Simulation summary

clean m-HfO₂(001), surface O atom (bonded to 2 Hf, and to C of the adsorbate; 0.2 Å above the adsorbate-free surface's top heavy atom) beside intact adsorbed CO, at a coverage of 0.95/nm² by r2SCAN+rVV10 (remark: the surface is metastable, as it has a lower form; a bond of the surface opens) => shortest bond length O-Hf 2.20 Å, longest bond length O-Hf 2.29 Å, bond length O-C (to the adsorbate) 1.32 Å